Computed values

- Ce2Ni2In (P4/mbm, no. 127): r2SCAN density 8.38 g/cm³, energy above competing phases -6 meV/atom, cohesive energy 4.38 eV/atom, states at Fermi level 1.32 per eV per atom
- In4SnSe4 (Pa-3, no. 205): HSE06+D3 formation energy -0.56 eV/atom
- Ba2NiWO6 (Fm-3m): r²SCAN+U energy of a vacancy of O in a face 3.20 eV
- SrCoRuO5 (P21/c): r²SCAN+U shear modulus 50 GPa, Young's modulus 129 GPa
- PdGa3(NO2)4(NO3)16 (C2, no. 5): r²SCAN+rVV10 volume 11.9 Å³/atom
- TiPtAl (P63/mmc, no. 194): PBEsol volume 15.0 Å³/atom
- 2H-AuAlO2 (P63/mmc): r²SCAN+rVV10 formation energy -2.12 eV/atom
- K2MnS2 (Ibam, no. 72): HSE06 calculated least direct gap 3.78 eV
- Hg2Ru2O7 (Fd-3m), (110) surface: r2SCAN (remark: on the second side of (110), next to Hg and O) energy of H2's fragments side by side in r2SCAN -1.01 eV
- CaSc2O4 (Fd-3m, no. 227): G0W0@r²SCAN calculated band gap by G0W0 6.58 eV
- MgZr3N4 (I4/mmm), (100) surface: r2SCAN work function 2.06 eV
- K2HfF6 (Fm-3m, no. 225): HSE06 calculated least direct gap 9.32 eV, calculated band gap with spin-orbit coupling 9.31 eV
- Pb8ThTi7O32 (Fmm2): HSE06 calculated band gap with spin-orbit coupling 2.49 eV, density 7.64 g/cm³, energy above competing phases 113 meV/atom
- Rh6Pd5 (P-1, no. 2): r2SCAN (remark: the magnetic order is undecided) largest atomic moment 0.42 μB, magnetisation 0.21 T, size of the spin polarisation at Fermi level 14 %, lead of parallel spins over the best other order 1 meV per magnetic atom
- AlVO3 (R-3, no. 148): a search for hops corrected in HSE06 (with a learned potential, which alone relaxed some or all structures) migration barrier for interstitial H in all three directions, by HSE06 0.812 eV
- SrPb2(BO3)2 (P-3, no. 147): G0W0@r²SCAN calculated band gap by G0W0 5.34 eV
- Ca2MgZn2 (Immm, no. 71): r2SCAN density 3.13 g/cm³, energy above competing phases 12 meV/atom, cohesive energy 1.99 eV/atom, states at Fermi level 0.51 per eV per atom
- Y3Pd2Ag3 (Cmcm, no. 63): r²SCAN+rVV10 volume 21.3 Å³/atom
- Ga2SeS (R3m, no. 160), neutral missing Ga atom, Ga-rich: r²SCAN+rVV10 formation energy 2.75 eV
- InP: r2SCAN bulk modulus 68 GPa [expt.: bulk modulus = 72.5 GPa]
- Cu3NbTe4 (I-42m): r²SCAN+rVV10 calculated band gap 0.00 eV
- HfTe3 (P21/m): r²SCAN+rVV10 volume 29.1 Å³/atom
- Co2Ir (Cm): r2SCAN density 14.09 g/cm³, energy above competing phases 22 meV/atom, cohesive energy 5.50 eV/atom, states at Fermi level 0.78 per eV per atom
- YHfN2 (R-3m, no. 166): r2SCAN density 9.52 g/cm³, energy above competing phases -17 meV/atom, cohesive energy 6.99 eV/atom, states at Fermi level 0.21 per eV per atom